DFT results

DFT-r2SCAN predicts that CaRhGa4 in Pmma (remark: metallic, and in good metals electrons carry most of the heat) has a K/μ of 1.73, a longitudinal sound velocity of 4.78 km/s, a transverse wave speed c_T of 2.73 km/s, a Debye-averaged speed of sound of 3.04 km/s, a T_Debye of 344 K and a glass limit of κ_lat of 0.83 W m-1 K-1.
DFT-r2SCAN predicts that RbNdTa2O7 in P4/mmm has a K/μ of 2.62, a longitudinal sound velocity of 4.33 km/s, a transverse wave speed c_T of 2.18 km/s, a Debye-averaged speed of sound of 2.44 km/s, a T_Debye of 294 K and a glass limit of κ_lat of 0.79 W m-1 K-1.
r2SCAN+rVV10 predicts that SrIr4Bi12 in Im-3 (remark: metallic, and in good metals electrons carry most of the heat) has a K/μ of 2.17, a longitudinal sound velocity of 3.42 km/s, a transverse wave speed c_T of 1.83 km/s, a Debye-averaged speed of sound of 2.04 km/s, a T_Debye of 202 K and a glass limit of κ_lat of 0.43 W m-1 K-1.
r2SCAN+U gives Ti3O5F in P-1 a K/μ of 2.02, a longitudinal sound velocity of 8.51 km/s, a transverse wave speed c_T of 4.65 km/s, a Debye-averaged speed of sound of 5.18 km/s, a T_Debye of 697 K and a glass limit of κ_lat of 2.0 W m-1 K-1.
DFT-r2SCAN predicts that Au2AgGe in P4/mmm (remark: metallic, and in good metals electrons carry most of the heat) has a K/μ of 7.05, a longitudinal sound velocity of 3.18 km/s, a transverse wave speed c_T of 1.10 km/s, a Debye-averaged speed of sound of 1.25 km/s, a T_Debye of 142 K and a glass limit of κ_lat of 0.44 W m-1 K-1.
r2SCAN+rVV10 gives Tl2In3I5 in C2/m a K/μ of 2.78, a longitudinal sound velocity of 2.18 km/s, a transverse wave speed c_T of 1.07 km/s, a Debye-averaged speed of sound of 1.21 km/s, a T_Debye of 104 K and a glass limit of κ_lat of 0.20 W m-1 K-1.
DFT-r2SCAN gives PbCdF6 in R-3 a K/μ of 1.34, a longitudinal sound velocity of 2.53 km/s, a transverse wave speed c_T of 1.55 km/s, a Debye-averaged speed of sound of 1.71 km/s, a T_Debye of 203 K and a glass limit of κ_lat of 0.50 W m-1 K-1.
r2SCAN+rVV10 predicts that Ag3Bi3TiSe8 in R-3m has a K/μ of 2.62, a longitudinal sound velocity of 3.49 km/s, a transverse wave speed c_T of 1.75 km/s, a Debye-averaged speed of sound of 1.97 km/s, a T_Debye of 200 K and a glass limit of κ_lat of 0.45 W m-1 K-1.